Calculated properties

TaMoSe4 (P-3m1, No. 164) (biaxial ε∥ = +0.75%, (0001) plane) was studied in PBE+D3(BJ), where its strain energy equals 1.372 meV/atom and its average of the two in-plane principal stresses (tension taken as positive) equals 1.555 GPa. Fe (I4/mmm, No. 139) (shear strain of +4.5% between the [100] and [001] directions) was studied in MEAM (force field) (remark: doubtful), where its strain energy equals 6.122 meV/atom and its shear stress σs equals 3.693 GPa.